Calculated properties

L12 Ni3Ge (space group Pm-3m) was studied in the RPA on formation and cohesion (on PBEsol's orbitals), where its formation energy by the RPA equals -0.27 eV per atom. As measured, Ni3Ge (Pm-3m) has a formation enthalpy of -117 kJ/mol.
Cs3LaBr6 (space group C2/c) was studied in r²SCAN+rVV10, where its formation energy equals -2.17 eV/atom.
Within DFT (r2SCAN), KCr2RuO6 (space group C2221) is found to have a density of 3.91 g/cm³, an energy above competing phases of 45 meV/atom and a cohesive energy of 5.05 eV/atom.
2H-SnS2 was studied in DFT (r2SCAN), where its magnetic moment equals 0.00 μB/atom.
Within r²SCAN+U+rVV10, RbNaMn2O4 (space group Pmn2_1, orthorhombic) is found to have a density of 4.69 g/cm³ and an energy above competing phases of 45 meV/atom.
Within DFT (PBE), LaScTa2N5 (space group Cmcm, orthorhombic) is found to have a volume of 12.4 Å³/atom.
Within DFT (r2SCAN), CoAs2 (space group P2_1/c, monoclinic) is found to have a formation energy of -0.28 eV/atom. In experiments on CoAs2 (P21/c), the formation enthalpy is -92.1 kJ/mol.
Within r²SCAN+rVV10, CdMn2Cl6 (space group P-31m, trigonal) is found to have a largest atomic moment of 4.45 μB, a magnetisation of 0.00 T and a lead of parallel spins over the best other order of -1 meV per magnetic atom.